Calculated properties

| crystal | space group | method | remark | vacancy resistivity per at.% of Ca in excess of stoichiometry, dilute limit, for vacant Si sites [micro-ohm cm] |
|---|---|---|---|---|
| calcium silicide CaSi | Cmcm | RPBE + defect scattering theory | not checked against measurements | 101 |